Sr₃Ga₂N₄ (C2/c, #15) was studied in r²SCAN shifted to the HSE06 gap, where its RI (long-wavelength limit) equals 2.34, its ε_inf equals 5.48, its 589 nm refractive index equals 2.47, its Δn (long-wavelength limit) equals 0.065, its Δn at 589 nm equals 0.070 and its energy at which direct absorption first reaches 1 per micrometre equals 2.85 eV.